| crystal | symmetry | system | method | result |
|---|---|---|---|---|
| Rb₂TeBr₃ClI₂ | Cm | - | PET-MAD-S 1.6 (machine-learned potential) | formation energy -1.3 eV per atom |
| RhNaRb₂F₆ | Fm3̄m | (110) face, 12.0 Å thick film | HISS | electron affinity 2.3 eV |